Simulation summary

crystal	space group	case	method	result
spinel MgSe4Y2	-	-	r²SCAN	density ρ 4.37 g/cc; E_compound − E_competing phases 2 meV atom⁻¹; E_coh per atom 4.85 eV per atom
Fe4P4Re3W	Pmc2_1	(210)-oriented surface, treated as non-magnetic	r²SCAN	E_vac − E_F 4.7 eV
DyIn3O6	Pcca	-	the study of doping limits (r2SCAN, against HSE06's band edges)	p-type Fermi-level pinning energy above the valence-band maximum 1.01 eV
Y2In12Sn10PTe23	Imm2	-	r2SCAN+rVV10	G-modulus 18 GPa; Young's modulus E 48 GPa